Simulation summary

gas-phase reaction GaF3(py) → GaF3 + pyridine, py: pyridine; a collision-limit estimate on ωB97M-V//PBE0-D3(BJ) (remark: not checked against measurements); log10 of an upper bound on the high-pressure rate constant in s⁻¹ at 200 °C -0.3; log10 of an upper bound on the high-pressure rate constant in s⁻¹ at 300 °C 2.9
gas-phase reaction AlMeF2 → AlMeF + F; a collision-limit estimate on ωB97M-V//PBE0-D3(BJ) (remark: not checked against measurements); log10 of an upper bound on the high-pressure rate constant in s⁻¹ at 200 °C -56.0; log10 of an upper bound on the high-pressure rate constant in s⁻¹ at 300 °C -43.2; log10 of an upper bound on the high-pressure rate constant in s⁻¹ at 400 °C -34.3
gas-phase reaction GaMe2(iPr) → GaMe2 + iPr; a collision-limit estimate on r²SCAN-D4//PBE0-D3(BJ) (remark: not checked against measurements); log10 of an upper bound on the high-pressure rate constant in s⁻¹ at 400 °C 0.1
the gas-phase reaction NbF5(NH3) → NbF5 + NH3; a collision-limit estimate on PBE0-D3(BJ) (remark: not checked against measurements); log10 of an upper bound on the high-pressure rate constant in s⁻¹ at 200 °C 4.8; log10 of an upper bound on the high-pressure rate constant in s⁻¹ at 300 °C 6.9; log10 of an upper bound on the high-pressure rate constant in s⁻¹ at 400 °C 8.3